DFT results

We ran HSE06 on GaAl$_{3}$P$_{2}$As$_{2}$ (No. 38) (-2.4% biaxial strain in the (010) plane, other dimensions held) and found that its theoretical band gap is 1.73 eV.
When Ta$_{2}$CrCu (No. 123) is calculated with r2SCAN, the volume is 14.8 Å³ per atom.